Calculated properties

NiY5S4 (I4/m) | DFT-LDA (remark: doubtful: it includes the strain energy of another functional's geometry) | formation energy: -1.92 eV/atom